1. Zr6GaSi [Pm-3]: DFT (PBEsol) average volume per atom 20 Å³/atom
2. ScTiAl4 [F-43m]: DFT (PBEsol) (remark: without LO-TO splitting) highest-frequency Γ mode without LO–TO splitting 520 cm^-1